Simulation summary

In$_2$Ge$_3$Sb$_2$ (Pmn2$_1$, #31); r2SCAN+rVV10; formation enthalpy -0.04 eV per atom
Au2SnMoS6 (P1); r2SCAN+rVV10; formation enthalpy -0.43 eV per atom